Computed values

HfScN2 (P6_3/mmc) / HISS / N(E) within ~0.2 eV of EF 0.210 states/eV per atom